Simulation summary

Task: estimate the r2SCAN+rVV10 result for the reaction GaCl3(g) → GaCl2* + Cl* (dissociative adsorption; GaCl2 goes to the Sb atom and Cl to the In atom) at two bonded surface atoms (bare In and bare Sb) on bare InSb(110) (cell cross-section 1.80 nm² parallel to the surface).
Answer: d(Ga-Sb) of the new bond, product 2.54 Å and d(Cl-In) of the new bond, product 2.39 Å